DFT results

crystal	case	functional	remark	Fermi contact term for ¹¹⁵In [MHz]	¹¹⁵In A-tensor principal value (smallest by absolute value) [MHz]	middle eigenvalue of the In-115 hyperfine matrix (ordered by magnitude) [MHz]	principal ¹¹⁵In hyperfine coupling constant of greatest magnitude [MHz]
amorphous InGaZnO4 cooled from the melt at 270 K/ps	In atom (neighbours O at 2.06, 2.09, 2.09, 2.18 and 2.51 Å; nearest metal Zn at 3.03 Å; 3.67 Å from the defect) at an O vacancy (charge +1; the missing O was bonded to 1 In and 2 Ga; nearest metals Ga at 1.5 Å, Ga at 1.7 Å, In at 2.4 Å, In at 3.4 Å and In at 3.7 Å)	HSE06 on r2SCAN geometries	not checked against measurements; a learned potential made the glass; this method's Ga and In couplings were 30 to 70% too small in two measured radicals; the isotropic part lacks core polarization; this form is never the stable one in HSE06	38.2	37.6	38.0	39.1